formula, case, theory, remark, result
transition state of the gas-phase ligand exchange Hf(N(CH3)2)4 + Si2H6 → HfH(N(CH3)2)3 + CH3N(CH3)SiH2SiH3, singlet path, ωB97X-D3(BJ), -, absolute value of the imaginary frequency 57 cm^-1; length of the additional Hf-Si bond between the two reactants 2.87 angstrom; Mayer bond index of the additional Hf–Si bond joining the two reactants 0.25; length of the additional Hf-H bond between the two reactants 2.60 angstrom; Mayer bond index of the additional Hf–H bond joining the two reactants 0.13; Hirshfeld group charge Q of the atoms originating from the first reactant 0.14 e
transition state of the gas-phase reaction Mo(MeCp)(CO)(NO) + Si(OH)(OSiH3)3 → MoH(OSi(OSiH3)3)(MeCp)(CO)(NO), singlet path; second reactant: a molecular model of a lone silanol; surface modeled: silica, ωB97X-D3(BJ), -, absolute value of the imaginary frequency 1346 cm^-1; length of the additional C-H bond between the two reactants 1.75 angstrom; Mayer bond index of the additional C–H bond joining the two reactants 0.20; Hirshfeld group charge Q of the atoms originating from the first reactant 0.22 e
first transition state for Mo-O bond cleavage by Cl⁻ in the MoO₃ cluster model MoO₂(OH)-OMoO₂OH in water, "3 further explicit waters, etchant at 1 mol/L, a path on which the metal first binds the new group; at this point: Mo-Cl forms", B3LYP-D4/C-PCM, -, absolute value of the imaginary frequency 60 cm^-1
the transition state of the gas-phase protolysis PtF6 + CH3CH(CH3)OH → Pt(CH3CH(CH3)O)F5 + HF, "triplet path, step 2 of 2", ωB97X-D3(BJ), -, absolute value of the imaginary frequency 114 cm^-1; Hirshfeld group charge Q of the atoms originating from the first reactant -0.27 e; fragment spin population of reactant 1 0.98
transition structure for the gas-phase insertion reaction between SiCl(CH₃)₃ and SiHCl to give CH₃Si(CH₃)₂SiHCl₂, singlet path, ωB97X-D3(BJ), -, absolute value of the imaginary frequency 250 cm^-1; Hirshfeld group charge Q of the atoms originating from the first reactant 0.10 e
transition state of the gas-phase ligand exchange RhCl₃ + SiH₃N(CH₃)₂ → Rh(N(CH₃)₂)Cl₂ + SiH₃Cl, singlet path, ωB97X-D3(BJ), -, absolute value of the imaginary frequency 150 cm^-1; length of the additional Rh-C bond between the two reactants 2.40 angstrom; Mayer bond index of the additional Rh–C bond joining the two reactants 0.17; length of the additional Rh-H bond between the two reactants 2.03 angstrom; Mayer bond index of the additional Rh–H bond joining the two reactants 0.18; Hirshfeld group charge Q of the atoms originating from the first reactant -0.22 e
activated complex in the gas-phase protolytic reaction between Ga(C₂H₅)(CH₃O)₂ and CH₃OH that yields Ga(CH₃O)₃ and C₂H₆, singlet path, ωB97X-D3(BJ), -, absolute value of the imaginary frequency 1452 cm^-1; length of the additional Ga-H bond between the two reactants 1.83 angstrom; Mayer bond index of the additional Ga–H bond joining the two reactants 0.14; Hirshfeld group charge Q of the atoms originating from the first reactant 0.02 e
transition state of the gas-phase abstraction Cu(iPr-amd) + O → Cu(CH3CH(CH3)NC(CH3)NC(CH3)CH3) + OH, "triplet path; iPr-amd: N,N'-diisopropylacetamidinate", ωB97X-D3(BJ), -, absolute value of the imaginary frequency 1553 cm^-1; length of the additional Cu-O bond between the two reactants 1.80 angstrom; Mayer bond index of the additional Cu–O bond joining the two reactants 0.96; Hirshfeld group charge Q of the atoms originating from the first reactant 0.44 e; fragment spin population of reactant 1 1.28
the transition state of the gas-phase reaction HfCp2Cl2 + cyclo[OSiH2OSiH2OSiH2] → Hf(OSiH2OSiH2OSiH2(cyclo[CHCHCHCHCH]))CpCl2, singlet path; second reactant: a molecular model of a siloxane ring of three Si; surface modeled: silica, ωB97X-D3(BJ), "another of the model's groups binds in the highest saddle, which may lie too low", absolute value of the imaginary frequency 122 cm^-1; length of the additional Hf-Si bond between the two reactants 2.95 angstrom; Mayer bond index of the additional Hf–Si bond joining the two reactants 0.22; length of the additional Hf-H bond between the two reactants 2.18 angstrom; Mayer bond index of the additional Hf–H bond joining the two reactants 0.21; length of the additional C-Si bond between the two reactants 2.41 angstrom
gas-phase Ru(CH₂CHCHCH₂)(CO)₂ + CH₄ → RuH(CH₂CHCHCH₂)(CH₃)(CO)₂ oxidative addition transition state, "singlet path, step 1 of 2", ωB97X-D3(BJ), -, absolute value of the imaginary frequency 267 cm^-1; Hirshfeld group charge Q of the atoms originating from the first reactant 0.01 e
the transition state of the gas-phase protolysis Ru(CH3)Cp(CO)2 + N2H4 → Ru(NH2NH)(CH3)(CO)2 + CpH, singlet path, ωB97X-D3(BJ), -, absolute value of the imaginary frequency 1365 cm^-1; Hirshfeld group charge Q of the atoms originating from the first reactant -0.17 e
transition state of the gas-phase reaction RuCp2 + Si(OCH3)(OSiH3)3 → Ru(CH3O)Cp + Si(OSiH3)3(cyclo[CHCHCHCHCH]), "singlet path, step 2 of 2; second reactant: a molecular model of a methoxy group; surface modeled: silica", ωB97X-D3(BJ), "another of the model's groups binds in the highest saddle, which may lie too low", absolute value of the imaginary frequency 172 cm^-1; length of the additional Ru-O bond between the two reactants 2.18 angstrom; Mayer bond index of the additional Ru–O bond joining the two reactants 0.26; length of the additional C-Si bond between the two reactants 2.20 angstrom; Mayer bond index of the additional C–Si bond joining the two reactants 0.45; Hirshfeld group charge Q of the atoms originating from the first reactant 0.29 e
TS of the ligand exchange SiHCl(CH₃)₂(g) + BH₃(g) → SiH₂ClCH₃(g) + BH₂CH₃(g), singlet path, ωB97X-D3(BJ), -, absolute value of the imaginary frequency 217 cm^-1; length of the additional Si-B bond between the two reactants 2.18 angstrom; Mayer bond index of the additional Si–B bond joining the two reactants 0.37; Hirshfeld group charge Q of the atoms originating from the first reactant 0.19 e
the transition state of the gas-phase protolysis MoI4 + HN(CH3)2 → Mo(N(CH3)2)I3 + HI, triplet path, ωB97X-D3(BJ), -, absolute value of the imaginary frequency 821 cm^-1; Hirshfeld group charge Q of the atoms originating from the first reactant -0.15 e; fragment spin population of reactant 1 1.94
activated complex in the gas-phase protolytic reaction between WO(NH₂)₃F and NH₃ that yields WO(NH₂)₄ and HF, singlet path, ωB97X-D3(BJ), -, absolute value of the imaginary frequency 72 cm^-1; Hirshfeld group charge Q of the atoms originating from the first reactant -0.03 e
"TS2 for Si–N bond cleavage of Si(NH₂)₃–NHSiF₃ by HF/H₃O⁺ in water, a cluster model of Si₃N₄", "3 further explicit waters, etchant at 1 mol/L, its parts already together, associative path; at this point: 2 H transfers", B3LYP-D4/C-PCM, -, absolute value of the imaginary frequency 471 cm^-1
activated complex in the gas-phase protolytic reaction between Ta(OH)₃I₂ and H₂O that yields Ta(OH)₄I and HI, "singlet path, step 1 of 2", ωB97X-D3(BJ), -, absolute value of the imaginary frequency 76 cm^-1; Hirshfeld group charge Q of the atoms originating from the first reactant -0.14 e
transition state of the gas-phase ligand exchange Pt(CH3)2(cod) + SiH2I2 → Pt(CH3)(cod)I + SiH2ICH3, "singlet path, step 2 of 2; cod: 1,5-cyclooctadiene", ωB97X-D3(BJ), -, absolute value of the imaginary frequency 225 cm^-1; length of the additional Pt-Si bond between the two reactants 2.59 angstrom; Mayer bond index of the additional Pt–Si bond joining the two reactants 0.35; Hirshfeld group charge Q of the atoms originating from the first reactant 0.37 e
transition state of the gas-phase protolysis Ti(CH3)2Cp2 + HCl → Ti(CH3)2CpCl + CpH, singlet path, ωB97X-D3(BJ), -, absolute value of the imaginary frequency 192 cm^-1; Hirshfeld group charge Q of the atoms originating from the first reactant 0.38 e
activated complex in the gas-phase protolytic reaction between Ta(CH₃O)(CH₃)₂Cl₂ and CH₃OH that yields Ta(CH₃O)₂(CH₃)Cl₂ and CH₄, singlet path, ωB97X-D3(BJ), -, absolute value of the imaginary frequency 1336 cm^-1; length of the additional Ta-H bond between the two reactants 2.06 angstrom; Mayer bond index of the additional Ta–H bond joining the two reactants 0.14; Hirshfeld group charge Q of the atoms originating from the first reactant -0.03 e
second transition state in the aqueous cleavage of the W-O bond of WO2(OH)-OWO2OH (a cluster model of WO3) by acetic acid, "3 further explicit waters, etchant at 1 mol/L, a path on which the metal first binds the new group; at this point: H transfer", B3LYP-D4/C-PCM, -, absolute value of the imaginary frequency 306 cm^-1
activated complex in the gas-phase protolytic reaction between Rh(CH₃O)F₅ and CH₃OH that yields Rh(CH₃O)₂F₄ and HF, quartet path, ωB97X-D3(BJ), -, absolute value of the imaginary frequency 135 cm^-1; Hirshfeld group charge Q of the atoms originating from the first reactant -0.30 e; fragment spin population of reactant 1 2.00
gas-phase Ru(PF₃)₄ + HCl → RuHCl(PF₃)₄ oxidative addition transition state, singlet path, ωB97X-D3(BJ), -, absolute value of the imaginary frequency 1924 cm^-1; Hirshfeld group charge Q of the atoms originating from the first reactant 0.01 e
transition state of the gas-phase protolysis MoHCp(CO)3 + HCl → MoCpCl(CO)3 + H2, singlet path, ωB97X-D3(BJ), -, absolute value of the imaginary frequency 610 cm^-1; length of the additional Mo-H bond between the two reactants 2.23 angstrom; Mayer bond index of the additional Mo–H bond joining the two reactants 0.13; Hirshfeld group charge Q of the atoms originating from the first reactant 0.47 e